{"formula": "B2 NdCd", "xc": "DFT-r2SCAN", "partial density of Nd d states at the Fermi energy [per eV per Nd atom]": 1.41}
{"formula": "NaCl-type NdTe", "xc": "DFT-r2SCAN", "partial density of Nd d states at the Fermi energy [per eV per Nd atom]": 0.96}